Calculated properties

* BMgNi₃ (space group #221): r²SCAN+rVV10 mean atomic volume 11.1 Å³/atom
* S₂SeY₂ (space group #73): r²SCAN+rVV10 crystallographic density D_x 4.03 g/cm3, decomposition energy ΔE_d (compound minus competing phases) 25 meV/atom, E_coh per atom 5.83 eV/atom
* BeIrSr₂ (space group #160): r²SCAN+rVV10 magnetization M 0.00 μB/atom
* In₄SbTe₃ (space group #221): r²SCAN+rVV10 crystallographic density D_x 6.86 g/cm3, decomposition energy ΔE_d (compound minus competing phases) 48 meV/atom, E_coh per atom 2.92 eV/atom, Fermi-level density of states 0.32 per eV per atom
* NaO₃Ti₅ (space group #164), interstitial helium atom (Heᵢ): r²SCAN E_bind (single He interstitial) -1.19 eV, ΔV on adding one He atom 6.3 Å^3, change in total magnetization of the cell upon insertion of one He atom 0.00 μ_B
* clinopyroxene O₃SiZn (space group #15): r²SCAN crystallographic density D_x 4.24 g/cm3, decomposition energy ΔE_d (compound minus competing phases) 27 meV/atom, E_coh per atom 5.37 eV/atom; vs experimental value: O3SiZn (amorphous): density = 3.86 g/cm³ (glass)
* Ca₃HfO₇Sn (space group #26), (010) facet: r²SCAN surface formation energy 1.26 J/m^2
* Nb5Tl2Te2 (space group P4/mmm): PBEsol mean atomic volume 22.1 Å³/atom